First-principles data

We ran HSE06 on V_O + F near the interface of m-HfO2(001) on amorphous SiO2 (m-HfO2 side of interface 1, defect-interface separation 0.2 Å) (remark: one site in one model; the defect moves or rebonds away from this site; includes a wider rearrangement of the stack; not checked against measurements) and found that its binding energy (positive if bound) relative to a free F atom (charge 0 before and after) is 5.27 eV.